Computed values

HSE06 on r²SCAN+rVV10 geometries gives layered hexagonal (held flat) Ga0.75Sc0.25N with compensating vacancies on 4.17% of the cation sites and compensating vacancies on 4.17% of the N sites (stress-free, one quasi-random Ga34Sc12N46 cell) (remark: this method missed its lab check) a calculated band gap (counting any defect levels) of 1.61 eV.

r²SCAN with HSE06 band edges + a hydrogenic model with r²SCAN's band mass gives a Zr-on-Zn substitution in IGZO (ZnInGaO4) (R3m) (optimal growth conditions for doping, Zr at -5.1 eV and Zn at -0.21 eV on a chemical-potential scale where the pure elements are 0) (remark: not checked against measurements) a formation energy with Fermi level at valence band top (charge +1) of -1.78 eV and a formation energy with Fermi level at valence band top (charge 0) of 1.22 eV.

r²SCAN+rVV10 predicts that BCl3 on α-cristobalite SiO2(101) with 4.9 single silanols per nm² (molecular adsorption, coverage 0.61 nm⁻²) has a shortest bond from adsorbate B to surface O of 1.57 Å, a shortest hydrogen bond (O-H···Cl, from the surface's H to the acceptor) of 2.21 Å and a largest change in B-Cl bond length on adsorption of 0.110 Å.

r2SCAN meta-GGA gives an extra Al atom in organosilicate glass (SiCOH) with two methyl groups to three Si (charge +2, mean over cells' lowest sites) (remark: the glass is a bond-switching model) a Bader charge of Al of 1.86 e and a net spin moment of 1 μB.

r²SCAN+rVV10//rev-vdW-DF2 gives C2H5 adsorbed on Si-terminated t-MoSi2(112) (remark: the same calculation in rev-vdW-DF2 missed its lab check) a formation energy (against CH4(g) and H2(g)) of 0.24 eV.

a collision-limit estimate on CCSD(T)//PBE0-D3(BJ) gives the gas-phase reaction GeH2(NH3) → GeH2 + NH3 (remark: not checked against measurements) a log10 of an upper bound on the high-pressure rate constant in s⁻¹ (200 °C) of 7.0, a log10 of an upper bound on the high-pressure rate constant in s⁻¹ (300 °C) of 8.6 and a log10 of an upper bound on the high-pressure rate constant in s⁻¹ (400 °C) of 9.8.

DD-PBE0 predicts that a single N-for-O substitution in an amorphous oxide with cation composition In:Ga:Zn = 2:1:3 (O site with Ga–O = 1.78 Å and Zn–O = 1.88, 1.97 Å before defect formation, EF = E_CBM, chemical potentials from ½N2 and ½O2) (remark: a learned potential made the glass; not checked against measurements, and a related check on crystals missed; a single hole may be bound too weakly; one site in one model) has a formation energy (charge 0) of 4.41 eV.

LAK on r²SCAN geometries gives an O atom (bonded to 1 In and 3 Zn; to 1 In and 4 Zn without the defect; 3.70 Å from the defect) at interstitial H (charge -1; as a hydroxyl; nearest metals In at 2.5 Å, Zn at 2.6 Å, Ga at 2.6 Å, In at 2.6 Å and In at 3.0 Å) in amorphous In-Ga-Zn-O (In:Ga:Zn = 2:1:1) (remark: such values missed their lab check; a learned potential made the glass; it may ionize in a larger cell; metals trap two of the electrons, and in HSE06 such forms are almost never as stable as charge +1; includes a lasting rearrangement of the glass) a quadrupole coupling C_Q of ¹⁷O of 1.82 MHz.

harmonic transition-state theory on r²SCAN+rVV10//rev-vdW-DF2 predicts that the reaction SiIN(CH3)2* → N(CH3)2* + SiI* on Si-terminated tetragonal WSi2(112) (remark: the same calculation in rev-vdW-DF2 missed its lab check on barriers) has a log10 of the forward rate constant in s⁻¹ (200 °C) of 12.2, a log10 of the forward rate constant in s⁻¹ (300 °C) of 12.4, a log10 of the forward rate constant in s⁻¹ (400 °C) of 12.5 and a log10 of the backward rate constant in s⁻¹ (300 °C, per site at unit coverages) of 10.2.

rev-vdW-DF2//r²SCAN+rVV10 gives the reaction Si-H* + InMe3 → Si-InMe2* + CH4 (ligand exchange on a hydrogen-ended surface) on hydrogen-terminated Si(111) surface with one H atom bonded to each topmost Si (in-plane supercell area of 1.15 nm²) (remark: not checked against measurements) an activation barrier (from the adsorbed state) of 1.05 eV, a transition-state energy (relative to the separated reactants) of 0.62 eV, a reverse barrier (from the adsorbed products) of 2.00 eV and an overall barrier (largest rise from any state to a later one, desorption included) of 1.05 eV.

B2GP-PLYP-D3(BJ)//ωB97X-D3(BJ) gives the gas-phase ion-pair formation e⁻ + MeNO2 → NO2⁻ + CH3⁺ + e⁻ (parent molecule: nitromethane) (remark: not checked against measurements) a thermochemical threshold energy at 0 K of 10.07 eV.

LAK gives PdSbZr (Pnma) (relaxed using the r2SCAN functional, b the shortest axis and c the longest) a product ρλ of resistivity and mean free path (constant mean free path, along a) of 21.0 ×10⁻¹⁶ Ω m², a product ρλ of resistivity and mean free path (constant mean free path, along b) of 36.6 ×10⁻¹⁶ Ω m², a product ρλ of resistivity and mean free path (constant mean free path, along c) of 29.3 ×10⁻¹⁶ Ω m² and a product ρλ of resistivity and mean free path (constant mean free path, from the conductivity's mean over directions) of 27.5 ×10⁻¹⁶ Ω m².